Computed values

Formula, Symmetry, Theory, Lowest optical phonon at the zone centre (negative if imaginary) [cm⁻¹]
Ba₂SeH₂, P-3m1, PBEsol, 71.57